Simulation summary

A neutral N vacancy in CNTi₂ (space group Pmm2, No. 25) (32-atom supercell) was studied in GGA-PBE, where its mean outward NN displacement Δr around the defect equals 0.092 Å and its maximum change in position of a host atom equals 0.125 Å.
A neutral Mg vacancy (site 5 of 5) in Mg5ZnO6 (space group Cm) (36-atom cell) was studied in GGA-PBEsol, where its mean outward NN displacement Δr around the defect equals 0.183 Å and its maximum change in position of a host atom equals 0.199 Å.